Calculated properties

According to PET-MAD-S 1.6 (machine-learned potential), InGe2Te3 (P-3m1) has a polycrystalline shear modulus in the Voigt-Reuss-Hill approximation of 27.74 GPa, a polycrystalline Young's modulus (Hill) of 68.80 GPa, a C11 of 81.93 GPa, a C12 of 20.94 GPa, a C13 of 30.95 GPa and a C33 of 67.64 GPa.
At the DFT-HSE06 level, marcasite-type ruthenium diarsenide shows a computed Eg^dir of 1.544 eV.
At the HSE12 level, HfNbCu intermetallic (P4/nmm, tetragonal) shows a minimum optical phonon frequency ω_min at the Γ point (imaginary modes negative) of 58.43 cm^-1.
At the DFT (LDA) level, Mn3ZnO4 (manganese zinc oxide) (P-43m, cubic) (remark: not the ground state) shows an enthalpy of formation of -1.2 eV/atom.